- SnHfSi₂O₈ [I4̄m2]: DFT (PBEsol) volume per atom 10.7 Å³/atom